Computed values

At the LAK on r²SCAN geometries level, Zn2SnO4 (P4122):Ti_Sn 25%, 3.1×10²¹ cm⁻³ (neutral dopants in a periodic supercell, undoped r2SCAN lattice parameters, without SOC) (remark: not checked against measurements) shows a mean energy of the second-lowest Ti d level in the conduction band (above the valence band edge) of 5.80 eV, a bottom of the second-lowest Ti d level in the conduction band (above the valence band edge) of 4.93 eV, a top of the second-lowest Ti d level in the conduction band (above the valence band edge) of 6.36 eV, a filling of the second-lowest Ti d level in the conduction band of 0.0 % and a share on Ti of the second-lowest Ti d level in the conduction band of 51 %.